Computed values

Crystal & Space group & Case & Functional & Remark & Result \\
\hline
amorphous indium zinc oxide with an atomic In:Zn ratio of 1:2 & - & In atom (neighbours O at 2.09, 2.14, 2.21, 2.22, 2.23 and 2.33 Å; nearest metal Zn at 3.05 Å; 3.71 Å from the defect) at interstitial H (charge 0; as H on metal; nearest metals Zn at 1.7 Å, In at 2.2 Å, Zn at 2.3 Å, Zn at 2.7 Å and In at 3.2 Å) & LAK on r2SCAN geometries & a learned potential made the glass; the structure isn't a minimum in HSE06; the isotropic part lacks core polarization; this form is never the stable one in HSE06 & isotropic ¹¹⁵In hyperfine coupling -42.7 MHz; principal ¹¹⁵In hyperfine value (smallest in size) -42.1 MHz; principal ¹¹⁵In hyperfine value (middle in size) -42.7 MHz; principal ¹¹⁵In hyperfine value (largest in size) -43.3 MHz \\
gas-phase reaction SeH(tBu) → SeH + tBu & - & - & ωB97M-V//PBE0-D3(BJ) in PySCF & - & bond dissociation enthalpy at 298 K 249.2 kJ/mol \\
scission of surface-bound CCCHCCC into surface-bound CHCCC and C2 on Mo(321) & - & - & harmonic transition-state theory on r2SCAN+rVV10//rev-vdW-DF2 & the same calculation in rev-vdW-DF2 missed its lab check on barriers & log10 of the forward rate constant in s⁻¹ (200 °C) 6.9; log10 of the forward rate constant in s⁻¹ (300 °C) 8.0; log10 of the forward rate constant in s⁻¹ (400 °C) 8.8; log10 of the backward rate constant in s⁻¹ (300 °C, per site at unit coverages) 0.7 \\
Cl substituting for Ru at the coincidence interface of RuAl(110) with N-terminated TiN(111) & - & 1 solute per 1.64 nm², 13:21 surface unit cell match, twist angle 11.3°, TiN strain 1.7% and -1.2% & DFT (r2SCAN) & this method missed its lab check; an idealized interface, with no sites tried inside the TiN; the host has moments that may be an artifact & Rice-Wang change in the work of separation per solute atom (negative if embrittling) (solute on the RuAl fracture surface) -2.63 eV; change in the work of separation per area (solute on the RuAl fracture surface) -0.26 J/m² \\
gaseous AlOBr & - & name: bromooxoaluminium & ωB97X-D3(BJ) & - & Al-O distance 1.591 Å; Al-Br distance 2.202 Å; Br-Al-O angle 180 degrees \\
4H-SrSnO3 & - & fully optimized at 0 GPa & HSE06 on r2SCAN+rVV10 geometries & not checked against measurements; the 4H hexagonal cell's phonons weren't tested & energy relative to the perovskite phase 435.9 meV per formula unit \\
a free-standing (100) film of 4 cation layers cut from β (C2/m) Ga2O3 & - & indexed on a 12.2 × 3.0 × 5.8 Å cell, bare & r2SCAN+rVV10 & not checked against measurements & effective coordination number in cation layer 1 (counted from the surface, mean of both faces) 4.5; effective coordination number in cation layer 2 (counted from the surface, mean of both faces) 4.9 \\
Ru(0001) with 1.0 Cl/nm² on the terrace & - & etch step *RuCl + *Cl → RuCl2(g) (the Ru is an adatom, and takes Cl from the terrace), surface unit cell of 1.01 nm² & r2SCAN+rVV10 & not checked against measurements & reaction energy (to the adsorbed products, before desorption) 0.17 eV \\
Ag adatom on free-standing 1H-MoS2 monolayer with a θ = 21.8° 5-7 tilt GB featuring S-S bonds & - & - & r2SCAN+rVV10 & not checked against measurements; the path didn't fully converge; assumes that the spin changes freely & barrier to pass through the sheet from where it lands 1.09 eV \\
reaction Ti(N(CH3)2)4* + H* → Ti(N(CH3)2)3* + HN(CH3)2* on Al-terminated γ-TiAl(110) & - & - & rev-vdW-DF2 & a lower path, on which other bonds change too, may exist & Ti-N distance in the transition state (breaking bond) 3.78 Å; N-H distance in the transition state (forming bond) 1.51 Å; magnitude of the transition state's imaginary frequency (rigid slab) 1220 cm-1; net Bader charge on the adsorbate in the transition state -1.07 e; zero-point correction to the forward barrier -0.09 eV \\
gaseous WMe4 & - & name: tetramethyltungsten & ωB97M-V//ωB97X-D3(BJ) & - & W 5d share of the extra electron's orbital in the relaxed anion 79 %; W 6s share of the extra electron's orbital in the relaxed anion 11 %; H 1s share of the extra electron's orbital in the relaxed anion 7 %; root-mean-square radius of the extra electron's orbital in the relaxed anion 1.7 Å \\
model native oxide of Cu: Cu2O(100), bridging OH coverage 5.6 per nm² & - & H2O adsorbed on a full inhibitor layer of 3-hexyne (bound by hexyne + H* → C6H11*; 2.8 per nm²), 1.43 nm² surface unit cell & transition-state theory on rev-vdW-DF2//r2SCAN+rVV10 & r2SCAN+rVV10 missed its lab check on layers' densities and losses & Arrhenius activation energy of molecular desorption (250 °C) 0.38 eV; log10 of the rate constant of molecular desorption in s⁻¹ (150 °C) 11.4; log10 of the rate constant of molecular desorption in s⁻¹ (250 °C) 12.3; log10 of the rate constant of molecular desorption in s⁻¹ (350 °C) 12.9 \\
β-trisilicon tetranitride & - & Mg–vacancy defect pair (Mg_Si–v_N), N sublattice position coordinated by 3 Si atoms, mean separation 1.73 Å, total spin magnetization 0 μB (charge state +1), 1 μB (charge state 0) & DFT (r2SCAN) & one charge is never the lowest (negative U) & mass-weighted displacement ΔQ between the charge states (+1/0) 3.88 amu^½ Å; largest displacement of an atom between the charge states (+1/0) 0.49 Å \\
monoclinic hafnium(IV) oxide & P21/c & B at an interstitial site (B_i), total magnetization (μB): 0 for q = +3, 1 for q = +2, metastable minimum for q = +2 & hybrid DFT (HSE06) & one charge is never the lowest (negative U); the host also self-traps holes; such values missed their lab check & emission width at 0 K (hole capture at charge +2) 0.53 eV \\
aqueous half-reaction [MoO3(OH)]⁻ + 2 H2O + e⁻ ⇌ [MoO(OH)5]²⁻ & - & - & LC-ωPBE-D3(BJ)/SMD//B3LYP-D4 with no outer waters and a literature proton hydration energy & the same calculation in ωB97M-V/SMD missed its lab check; the method's mean absolute error on like measurements is 0.44 V & standard reduction potential vs SHE -1.50 V \\
(101) surface of α-cristobalite (SiO2) with 4.9 Cl nm⁻² & - & recoil ejection of Cl from the surface, outermost Cl atom with 1 Cl-Si bond to the surface, recoil along the outward surface normal, 1.63 nm² cell, 0 K & DFT (r2SCAN) & - & length of its Cl-Si bond to the surface (before the kick) 2.01 Å; Bader charge of the kicked Cl (before the kick) -0.75 e; mean Bader charge of the Si bonded to it (before the kick) 3.17 e \\
thermal ALD of PtSi on Si-terminated PtSi(011) (axes b < a < c) from PtCl2(CO)2, then Si2H6 & - & doses: 10 Pa for 2 s then 100 Pa for 10 s, with 5 s purges & a mean-field microkinetic model on optB88-vdW//rev-vdW-DF2 (worse than guessing on published processes) & this model missed its lab check; growth from the precursor alone may be false; the model has no sink for the precursor's carbon, so any that stays limits growth; some by-products' volatility is assumed; saturation is unsure, as dense layers rebuild the surface; a dose's limit may be the assumed depth at some temperatures & lowest temperature of the ALD window (scanned from 50 to 400 °C) 300 °C \\
the reaction SiH2Br2* → SiH2Br* + Br* on W(110) & - & - & rev-vdW-DF2 & not checked against measurements & reaction energy (each species adsorbed separately) -1.00 eV \\
substitutional Ru on the Ni site in amorphous Ni60Nb40 & - & site-averaged & PBEsol on r2SCAN geometries & not checked against measurements; a learned potential made the glass; only 2 sites gave a value; sites were chosen for an easy hop of the host's atom & binding energy to a neighbouring Ni vacancy (positive if they attract) 0.10 eV; barrier to hop into a neighbouring Ni vacancy 0.29 eV \\
Si(100)-(2×1) slab fully H-capped at the dimers, one H per dimer atom & - & etch step H2O2(g) → H2O (near the surface, with no covalent bond to it) + O (on its neighbour Si and the site's own Si), with the surface's Si-Si (the named bond) parted (the first reaction of H2O2 near the Si-Si back bond of (*Si)SiF3; once the site has reacted with 2 HF), surface unit cell of 1.18 nm² & r2SCAN+rVV10 & - & O-O distance at the transition state (a bond that the reaction breaks) 1.69 Å; lower bound on the transition state's imaginary frequency 289 cm-1 \\
W-substitutional Cu in freestanding ML 2H-WS2 & - & - & hybrid DFT (HSE06) & such sites, shapes and spins missed their lab check & Bader charge of the Cu atom (charge -1) 0.69 e; distance from the Cu atom to its nearest neighbour, S (charge -2) 2.31 Å; Bader charge of the Cu atom (charge -2) 0.70 e \\
Ir(CH2CHCH2)2/IrSi(011), Si-terminated, axes b < a < c & - & - & rev-vdW-DF2 & this method missed its lab check & formation energy (against Ir(s), CH4(g) and H2(g)) 4.79 eV \\
O vacancy close to the o-Hf0.5Zr0.5O2(100)/a-SiO2 heterointerface & - & 5.9 Å into orthorhombic Hf0.5Zr0.5O2 from interface 1, site bonded to 1 Hf + 2 Zr & HISS & one site in one model; the same calculation in HSE06 missed its lab check & transition level above valence band of orthorhombic Hf0.5Zr0.5O2 (+2/+1) 4.25 eV; transition level above valence band of orthorhombic Hf0.5Zr0.5O2 (+1/0) 4.74 eV; transition level above valence band of orthorhombic Hf0.5Zr0.5O2 (0/-1) 5.80 eV; transition level above valence band of orthorhombic Hf0.5Zr0.5O2 (-1/-2) 5.95 eV \\
an adlayer of C6H6 on Si-terminated hexagonal MoSi2(10-11) & - & 1.07 nm² cell & r2SCAN+rVV10//rev-vdW-DF2 & not checked against measurements & mean adsorption energy per adsorbate (negative if bound) (1.9 per nm²) -0.22 eV \\